An H atom (of a hydroxyl; nearest O at 0.992 and 1.65 Å; its O has Zn at 1.89 Å (which has 4 O), Zn at 1.89 Å (4 O)) at interstitial H (charge +1; as a hydroxyl; nearest metals Zn at 2.3 Å, Ga at 2.4 Å, Zn at 2.5 Å, Ga at 2.7 Å and Ga at 3.2 Å) in amorphous ternary oxide containing gallium and zinc in a mole ratio of 2 to 1 was studied in DFT (r2SCAN) (remark: such values missed their lab check, which had only other elements; a learned potential made the glass; includes a lasting rearrangement of the glass), where its ²H quadrupole coupling constant C_Q equals 0.208 MHz and its quadrupolar asymmetry parameter η$_Q$ equals 0.09. Within HSE06 on r2SCAN geometries, an H atom (neighbours Zn at 1.65 Å (which has 3 O), Ga at 1.80 Å (4 O); nearest O at 2.48 and 2.53 Å) at an O vacancy with one H 4.0 Å away (charge +1; as H on metal; the missing O was bonded to 1 In and 2 Zn; the metals nearest to the vacant site are Zn at 1.8 Å, In at 2.2 Å, Zn at 2.3 Å, In at 2.8 Å and Ga at 3.1 Å) in amorphous phase of InGaZnO$_4$ (270 K/ps quench) (remark: such values missed their lab check, which had only other elements; a learned potential made the glass; includes a lasting rearrangement of the glass) is found to have a ²H quadrupole coupling constant C_Q of 0.072 MHz and a quadrupolar asymmetry parameter η$_Q$ of 0.17. Within LAK on r2SCAN geometries, an H atom (neighbours In at 1.73 Å (which has 5 O), Zn at 1.82 Å (3 O), In at 2.11 Å (6 O); nearest O at 2.25 and 2.39 Å) at interstitial H (charge -1; as H on metal; nearest metals In at 1.7 Å, Zn at 1.8 Å, In at 2.1 Å, In at 3.3 Å and In at 3.4 Å) in amorphous ternary oxide containing indium and zinc in a mole ratio of 2 to 1 (remark: such values missed their lab check, which had only other elements; a learned potential made the glass; usually not the lowest form at this charge) is found to have a ²H quadrupole coupling constant C_Q of 0.064 MHz and a quadrupolar asymmetry parameter η$_Q$ of 0.76. Within LAK on r2SCAN geometries, an H atom (neighbours Ga at 1.56 Å (which has 3 O), In at 2.23 Å (5 O); nearest O at 2.56 and 2.61 Å) at an O vacancy holding one H (charge +1; as H on metal; the missing O was bonded to 2 In, 1 Ga and 1 Zn; nearest metals Ga at 1.7 Å, In at 2.2 Å, In at 2.3 Å, Zn at 2.7 Å and Ga at 3.2 Å) in amorphous mixed oxide of indium, gallium and zinc in the atomic proportions 3:1:1 (remark: such values missed their lab check, which had only other elements; a learned potential made the glass; includes a lasting rearrangement of the glass) is found to have a ²H quadrupole coupling constant C_Q of 0.092 MHz and a quadrupolar asymmetry parameter η$_Q$ of 0.11. Within LAK on r2SCAN geometries, an H atom (neighbours Zn at 1.65 Å (which has 3 O), In at 1.95 Å (5 O); nearest O at 2.64 and 2.67 Å) at interstitial H (charge -1; as H on metal; nearest metals Zn at 1.7 Å, In at 2.0 Å, Zn at 2.7 Å, In at 2.8 Å and Zn at 2.9 Å) in amorphous ternary oxide containing indium and zinc in a mole ratio of 1 to 2 (remark: such values missed their lab check, which had only other elements; a learned potential made the glass; usually not the lowest form at this charge; includes a lasting rearrangement of the glass) is found to have a ²H quadrupole coupling constant C_Q of 0.071 MHz and a quadrupolar asymmetry parameter η$_Q$ of 0.06. Within LAK on r2SCAN geometries, an H atom (neighbours In at 1.85 Å (which has 4 O), In at 2.27 Å (5 O), In at 2.28 Å (5 O); nearest O at 2.65 and 2.78 Å) at an O vacancy holding one H (charge +1; as H on metal; the missing O was bonded to 4 In; nearest metals In at 1.9 Å, In at 2.3 Å, In at 2.6 Å, In at 2.8 Å and In at 3.3 Å) in amorphous ternary oxide containing indium and gallium in a mole ratio of 3 to 1 (remark: such values missed their lab check, which had only other elements; a learned potential made the glass) is found to have a ²H quadrupole coupling constant C_Q of 0.036 MHz and a quadrupolar asymmetry parameter η$_Q$ of 0.32. Within DFT (r2SCAN), an H atom (neighbours Ga at 1.70 Å (which has 3 O), In at 2.01 Å (5 O); nearest O at 2.40 and 2.55 Å) at an O vacancy holding one H (charge -1; as H on metal; the missing O was bonded to 2 In and 2 Ga; nearest metals Ga at 1.9 Å, In at 2.1 Å, In at 2.2 Å, Ga at 2.3 Å and Ga at 3.6 Å) in amorphous ternary oxide containing indium and gallium in a mole ratio of 1 to 1 (remark: such values missed their lab check, which had only other elements; a learned potential made the glass; metals trap two of the electrons, and in HSE06 such forms are almost never as stable as charge +1) is found to have a ²H quadrupole coupling constant C_Q of 0.060 MHz and a quadrupolar asymmetry parameter η$_Q$ of 0.31. An H atom (of a hydroxyl; nearest O at 0.971 and 2.05 Å; its O has Ga at 1.91 Å (which has 5 O), Ga at 1.91 Å (6 O)) at interstitial H (charge +1; as a hydroxyl; nearest metals Ga at 2.3 Å, Ga at 2.4 Å, Ga at 2.7 Å, Ga at 2.9 Å and Ga at 3.1 Å) in amorphous ternary oxide containing gallium and zinc in a mole ratio of 5 to 1 was studied in HSE06 on r2SCAN geometries (remark: such values missed their lab check, which had only other elements; a learned potential made the glass), where its ²H quadrupole coupling constant C_Q equals 0.274 MHz and its quadrupolar asymmetry parameter η$_Q$ equals 0.10. Within HSE06 on r2SCAN geometries, an H atom (neighbours Ga at 1.57 Å (which has 3 O), In at 2.07 Å (5 O); nearest O at 2.52 and 2.52 Å) at interstitial H (charge -1; as H on metal; nearest metals Ga at 1.6 Å, In at 2.1 Å, In at 2.6 Å, In at 3.2 Å and In at 3.5 Å) in amorphous ternary oxide containing indium and gallium in a mole ratio of 2 to 1 (remark: such values missed their lab check, which had only other elements; a learned potential made the glass; usually not the lowest form at this charge) is found to have a ²H quadrupole coupling constant C_Q of 0.082 MHz and a quadrupolar asymmetry parameter η$_Q$ of 0.19. Within HSE06 on r2SCAN geometries, an H atom (neighbours Zn at 1.76 Å (which has 3 O), Zn at 1.80 Å (3 O), Ga at 2.15 Å (5 O); nearest O at 2.70 and 2.73 Å) at an O vacancy holding two H (charge +2; as one H on metal and a hydroxyl; the missing O was bonded to 1 Ga and 3 Zn; nearest metals Zn at 1.8 Å, Zn at 1.9 Å, Ga at 2.2 Å, Zn at 2.9 Å and Ga at 3.3 Å) in amorphous mixed oxide of indium, gallium and zinc in the atomic proportions 1:3:2 (remark: such values missed their lab check, which had only other elements; a learned potential made the glass) is found to have a ²H quadrupole coupling constant C_Q of -0.039 MHz and a quadrupolar asymmetry parameter η$_Q$ of 0.20. An H atom (neighbours In at 1.80 Å (which has 4 O), Zn at 2.02 Å (4 O), Zn at 2.21 Å (4 O); nearest O at 2.39 and 2.64 Å) at an O vacancy with one H 3.7 Å away (charge +1; as H on metal; the missing O was bonded to 3 In and 2 Zn; the metals nearest to the vacant site are Zn at 2.2 Å, In at 2.2 Å, In at 2.3 Å, In at 2.5 Å and Zn at 2.5 Å) in amorphous mixed oxide of indium, gallium and zinc in the atomic proportions 2:1:3 was studied in HSE06 on r2SCAN geometries (remark: such values missed their lab check, which had only other elements; a learned potential made the glass), where its ²H quadrupole coupling constant C_Q equals 0.056 MHz and its quadrupolar asymmetry parameter η$_Q$ equals 0.28. An H atom (of a hydroxyl; nearest O at 0.986 and 2.78 Å; its O has Zn at 2.03 Å (which has 4 O), In at 2.28 Å (5 O), In at 2.28 Å (5 O)) at an O vacancy holding two H (charge 0; as one H on metal and a hydroxyl; the missing O was bonded to 2 In and 1 Ga; nearest metals Ga at 1.9 Å, In at 2.3 Å, In at 2.5 Å, Zn at 3.2 Å and Zn at 3.8 Å) in amorphous mixed oxide of indium, gallium and zinc in the atomic proportions 5:1:6 was studied in LAK on r2SCAN geometries (remark: such values missed their lab check, which had only other elements; a learned potential made the glass; it may ionize in a larger cell), where its ²H quadrupole coupling constant C_Q equals 0.242 MHz and its quadrupolar asymmetry parameter η$_Q$ equals 0.02. Within HSE06 on r2SCAN geometries, an H atom (neighbours Zn at 1.69 Å (which has 3 O), Zn at 2.02 Å (4 O); nearest O at 2.61 and 2.69 Å) at interstitial H (charge -1; as H on metal; nearest metals Zn at 1.7 Å, Zn at 2.0 Å, Zn at 2.4 Å, Zn at 2.5 Å and Zn at 2.9 Å) in amorphous ternary oxide containing gallium and zinc in a mole ratio of 1 to 5 (remark: such values missed their lab check, which had only other elements; a learned potential made the glass; usually not the lowest form at this charge) is found to have a ²H quadrupole coupling constant C_Q of 0.041 MHz and a quadrupolar asymmetry parameter η$_Q$ of 0.11. Within HSE06 on r2SCAN geometries, an H atom (of a hydroxyl; nearest O at 0.981 and 1.98 Å; its O has In at 2.26 Å (which has 6 O), In at 2.28 Å (7 O), In at 2.39 Å (6 O), In at 2.54 Å (6 O)) at interstitial H (charge +1; as a hydroxyl; nearest metals In at 2.6 Å, In at 2.7 Å, In at 2.7 Å, Ga at 2.8 Å and In at 3.0 Å) in amorphous mixed oxide of indium, gallium and zinc in the atomic proportions 3:2:1 (remark: such values missed their lab check, which had only other elements; a learned potential made the glass) is found to have a ²H quadrupole coupling constant C_Q of 0.253 MHz and a quadrupolar asymmetry parameter η$_Q$ of 0.06. An H atom (neighbours Zn at 1.66 Å (which has 3 O), Zn at 1.67 Å (3 O); nearest O at 2.73 and 2.73 Å) at an O vacancy holding two H (charge 0; as two H on metals; the missing O was bonded to 4 Zn; nearest metals Zn at 1.9 Å, Zn at 1.9 Å, Zn at 2.3 Å, Zn at 2.4 Å and Zn at 3.1 Å) in amorphous In-Zn oxide (In:Zn = 1:5) was studied in HSE06 on r2SCAN geometries (remark: such values missed their lab check, which had only other elements; a learned potential made the glass), where its ²H quadrupole coupling constant C_Q equals 0.051 MHz and its quadrupolar asymmetry parameter η$_Q$ equals 0.88. Within LAK on r2SCAN geometries, an H atom (of a hydroxyl; nearest O at 0.992 and 1.74 Å; its O has In at 2.15 Å (which has 6 O), In at 2.25 Å (6 O), In at 2.27 Å (6 O)) at interstitial H (charge +1; as a hydroxyl; nearest metals In at 2.6 Å, In at 2.6 Å, In at 2.6 Å, In at 2.7 Å and In at 2.8 Å) in non-crystalline In$_2$O$_3$ (remark: such values missed their lab check, which had only other elements; a learned potential made the glass) is found to have a ²H quadrupole coupling constant C_Q of 0.209 MHz and a quadrupolar asymmetry parameter η$_Q$ of 0.04. An H atom (neighbours In at 1.84 Å (which has 4 O), In at 2.10 Å (5 O); nearest O at 2.47 and 2.63 Å; H at 2.12 Å) at an O vacancy holding two H (charge 0; as two H on metals; the missing O was bonded to 3 In and 1 Zn; nearest metals Zn at 2.3 Å, In at 2.3 Å, In at 2.4 Å, In at 2.5 Å and In at 3.0 Å) in amorphous In-Ga-Zn oxide (In:Ga:Zn = 1:3:6) was studied in DFT (r2SCAN) (remark: such values missed their lab check, which had only other elements; a learned potential made the glass), where its ²H quadrupole coupling constant C_Q equals 0.040 MHz and its quadrupolar asymmetry parameter η$_Q$ equals 0.63. An H atom (of a hydroxyl; nearest O at 0.985 and 1.82 Å; its O has Ga at 1.95 Å (which has 5 O), In at 2.21 Å (5 O)) at interstitial H (charge -1; as a hydroxyl; nearest metals Ga at 2.4 Å, Ga at 2.6 Å, In at 2.6 Å, Ga at 2.7 Å and In at 3.0 Å) in amorphous In-Ga oxide (In:Ga = 1:2) was studied in DFT (r2SCAN) (remark: such values missed their lab check, which had only other elements; a learned potential made the glass; metals trap two of the electrons, and in HSE06 such forms are almost never as stable as charge +1), where its ²H quadrupole coupling constant C_Q equals 0.231 MHz and its quadrupolar asymmetry parameter η$_Q$ equals 0.05. Within HSE06 on r2SCAN geometries, an H atom (neighbours In at 1.77 Å (which has 4 O), In at 2.00 Å (5 O); nearest O at 2.24 and 2.40 Å) at interstitial H (charge -1; as H on metal; nearest metals In at 1.8 Å, In at 2.0 Å, Zn at 2.5 Å, Zn at 2.7 Å and In at 2.9 Å) in amorphous mixed oxide of indium, gallium and zinc in the atomic proportions 5:1:3 (remark: such values missed their lab check, which had only other elements; a learned potential made the glass; usually not the lowest form at this charge) is found to have a ²H quadrupole coupling constant C_Q of 0.057 MHz and a quadrupolar asymmetry parameter η$_Q$ of 0.34. An H atom (neighbours Ga at 1.59 Å (which has 3 O), In at 2.40 Å (5 O); nearest O at 2.50 and 2.75 Å) at an O vacancy holding one H (charge +1; as H on metal; the missing O was bonded to 2 In and 1 Ga; nearest metals Ga at 1.7 Å, In at 2.4 Å, In at 2.6 Å, In at 3.3 Å and In at 3.6 Å) in amorphous mixed oxide of indium, gallium and zinc in the atomic proportions 4:1:1 was studied in LAK on r2SCAN geometries (remark: such values missed their lab check, which had only other elements; a learned potential made the glass), where its ²H quadrupole coupling constant C_Q equals 0.071 MHz and its quadrupolar asymmetry parameter η$_Q$ equals 0.15. An H atom (of a hydroxyl; nearest O at 0.983 and 1.81 Å; its O has Ga at 1.87 Å (which has 4 O), Ga at 1.98 Å (5 O)) at interstitial H (charge +1; as a hydroxyl; nearest metals Ga at 2.4 Å, Ga at 2.5 Å, Ga at 2.8 Å, Ga at 3.0 Å and Ga at 3.1 Å) in non-crystalline Ga$_2$O$_3$ was studied in LAK on r2SCAN geometries (remark: such values missed their lab check, which had only other elements; a learned potential made the glass; includes a lasting rearrangement of the glass), where its ²H quadrupole coupling constant C_Q equals 0.237 MHz and its quadrupolar asymmetry parameter η$_Q$ equals 0.07. An H atom (neighbours Ga at 1.61 Å (which has 3 O), Zn at 1.78 Å (3 O); nearest O at 2.45 and 2.56 Å; H at 2.23 Å) at an O vacancy holding two H (charge 0; as two H on metals; the missing O was bonded to 2 Ga and 1 Zn; nearest metals Zn at 1.7 Å, Ga at 1.9 Å, Ga at 2.1 Å, Ga at 3.1 Å and Zn at 3.3 Å) in amorphous mixed oxide of indium, gallium and zinc in the atomic proportions 1:2:1 was studied in LAK on r2SCAN geometries (remark: such values missed their lab check, which had only other elements; a learned potential made the glass), where its ²H quadrupole coupling constant C_Q equals 0.082 MHz and its quadrupolar asymmetry parameter η$_Q$ equals 0.24. An H atom (neighbours Ga at 1.64 Å (which has 3 O), In at 1.90 Å (4 O); nearest O at 2.61 and 2.64 Å) at interstitial H (charge -1; as H on metal; nearest metals Ga at 1.6 Å, In at 1.9 Å, Ga at 2.9 Å, In at 3.3 Å and Ga at 3.4 Å) in amorphous In-Ga-Zn oxide (In:Ga:Zn = 2:3:1) was studied in DFT (r2SCAN) (remark: such values missed their lab check, which had only other elements; a learned potential made the glass; usually not the lowest form at this charge; includes a lasting rearrangement of the glass), where its ²H quadrupole coupling constant C_Q equals 0.082 MHz and its quadrupolar asymmetry parameter η$_Q$ equals 0.20. Within HSE06 on r2SCAN geometries, an H atom (neighbours Ga at 1.71 Å (which has 3 O), Ga at 1.80 Å (3 O); nearest O at 2.77 and 2.83 Å) at an O vacancy holding two H (charge +2; as one H on metal and a hydroxyl; the missing O was bonded to 2 Ga and 1 Zn; nearest metals Ga at 1.9 Å, Ga at 1.9 Å, Ga at 3.5 Å, Zn at 3.8 Å and Ga at 3.8 Å) in amorphous ternary oxide containing gallium and zinc in a mole ratio of 1 to 1 (remark: such values missed their lab check, which had only other elements; a learned potential made the glass; includes a lasting rearrangement of the glass) is found to have a ²H quadrupole coupling constant C_Q of 0.069 MHz and a quadrupolar asymmetry parameter η$_Q$ of 0.25.